1. Sr2RuNbO6 (I4/m, no. 87): r2SCAN mean Bader charge (Sr) 1.64 e, mean Bader charge (Ru) 1.62 e, mean Bader charge (Nb) 2.74 e, mean Bader charge (O) -1.27 e
2. Cs2SeCl2F4 (I4/mmm): r2SCAN+rVV10 shifted to the HSE06 gap refractive index at 589 nm (across c) 1.73, refractive index at 589 nm (along c) 2.38